At the LDA level, a 2D sheet of YZnPS shows an electron affinity (EA) of 5.36 eV.